{"formula": "monoclinic Zn8Sc3Ti10Ta3O40", "sg": "Pm", "case": "(021) surface", "xc": "r²SCAN", "specific surface energy [J/m²]": 0.88}
{"formula": "Ta4PtZn2", "sg": "P6222", "case": "(21-30) surface", "xc": "r²SCAN", "specific surface energy [J/m²]": 2.57}